{"compound": "hydroxylated anatase TiO2(001), with 4.7 terminal OH per nm²", "system": "C atom (in C12H30N3Ti; bonded to 3 H and C; one of 6 alike) of the adsorbed product of the step O-H* + Ti(NEt2)4 → O-Ti(NEt2)3* + HNEt2, coverage 0.78 per nm²", "method": "HSE06 ΔSCF on r²SCAN+rVV10 geometries", "remark": "its lab check passed, but had no case like this; the real surface's full reconstruction is left out; the product may have lower forms", "C 1s core ionization energy (relative to the vacuum level of the surface with no adsorbate, calibrated using one experimental peak) [eV]": 289.79}
{"compound": "sublimation Al2(C9H14N2)2(Me)2(s) → Al2(C9H14N2)2(Me)2(g) (C9H14N2 has SMILES CC(C)(C)[N-]Cc1ccc[n-]1)", "system": "crystalline molecular solid, P21/c symmetry, primitive-cell Z = 4", "method": "r²SCAN-D4//rev-vdW-DF2", "remark": "the same calculation in rev-vdW-DF2 missed its lab check on differences between like compounds", "magnitude of the static lattice energy (vibrations neglected) [kJ/mol]": 129.4, "enthalpy of sublimation at 298 K, estimated as the static sublimation energy minus 2RT [kJ/mol]": 124.5, "D4 dispersion contribution to the static sublimation energy [kJ/mol]": 86.7}
{"compound": "α-cristobalite SiO2(101) with 4.9 single silanols per nm²", "system": "adsorbed product of the step O-Zr(NEtMe)3* + O3 → O-Zr(NEtMe)2(NMeCHMe-OOOH)* (earlier: Zr(NEtMe)4 binds at O-H and loses NEtMe as HNEtMe), coverage 0.61 per nm²", "method": "r²SCAN on r²SCAN+rVV10 geometries", "remark": "the product may have lower forms", "vacuum level (VL) shift due to the adsorbate, referenced to the adsorbate-free surface [eV]": -0.37}
{"compound": "amorphous Si3N4 slab bearing 4.3 NH2 and 4.3 NH per square nanometer of surface", "system": "band of the symmetric Si-C stretch of CH3 bonded to Si (one mode per cell) at the reacting site after the step N-H* + SiMe3(NMe2) → N-SiMe3* + HNMe2, cell area 1.2 nm²", "method": "rev-vdW-DF2", "remark": "not checked against measurements; one small patch, and a learned potential made the glass; the product may have lower forms; less sure, as it couples to atoms that were held", "out-of-plane IR intensity per cell [km/mol]": 0.3}